Simulation summary

BN, PKA on the N sublattice, h-BN structure, bonded to 3 B, 192-atom cell, 0 K, r2SCAN+rVV10 lattice parameters, PKA direction [1 -0.55 -0.45 -0.43] in four-index notation, 45° off-bond, 0.6 Å impact parameter on the N atom 5.0 Å ahead | r²SCAN molecular dynamics (remark: not checked against measurements) | energy stored in the relaxed damage (after a recoil of 24.8 eV): 9.34 eV
InGaAs2, recoiling Ga atom, CuAu-ordered zinc blende structure, bonded to 4 As, 144-atom cell at 0 K, kicked about 3° off [-1-1-1], 68° from pointing at a bonded neighbour, on a line that passes 2.2 Å from the In atom 3.5 Å ahead, one trajectory after a recoil of 7.57 eV | r2SCAN meta-GGA (remark: not checked against measurements) | energy stored in the relaxed damage: 4.65 eV
SiGe (space group F-43m), PKA on the Si sublattice, PKA coordinated by 4 Ge, 144-atom supercell, 0 K, recoil direction [-1 0.15 0.55], 46° from the direction to a bonded neighbor, impact parameter 1.1 Å with the Ge atom 4.5 Å ahead | r²SCAN molecular dynamics (remark: not checked against measurements) | energy stored in the relaxed damage (after a recoil of 29.7 eV): 2.95 eV
Si2N2O, recoiling N atom, sinoite structure, axes c < b < a, bonded to 3 Si, 200-atom cell at 0 K, kicked along [-0.17 1 -0.64], 54° from pointing at a bonded neighbour, on a line that passes 1.4 Å from the Si atom 1.0 Å ahead, one trajectory after a recoil of 17.2 eV | PBEsol on r²SCAN geometries (remark: not checked against measurements) | energy stored in the relaxed damage: 6.69 eV
MgO (space group Fm-3m), recoiling O atom, bonded to 6 Mg, 184-atom cell at 0 K, kicked about 3° off [211], 33° from pointing at a bonded neighbour, on a line that passes 1.1 Å from the Mg atom 1.8 Å ahead, one trajectory after a recoil of 42.8 eV | RPBE on r²SCAN geometries (remark: not checked against measurements) | energy stored in the relaxed damage: 9.92 eV
MoS2, PKA on the Mo sublattice, 2H stacking, CN = 6 (S), N = 150 atoms, T = 0 K, lattice from r2SCAN+rVV10, recoil tilted ~3° from [-1010], 38° from the vector to a bonded atom, impact parameter b = 1.5 Å for the S 1.9 Å downrange, E_PKA = 42.8 eV, single run | HSE06 on r²SCAN geometries (remark: not checked against measurements; run without spin, though a magnetic state lies lower) | energy stored in the relaxed damage: 9.85 eV